Calculated properties

According to PBEsol, neutral interstitial lithium (Li<sub>i</sub>) in V<sub>2</sub>MnBaLi<sub>2</sub>O<sub>8</sub> in P-3 (42 atoms per supercell) has a calculated gap between filled and empty levels of 0.000 eV.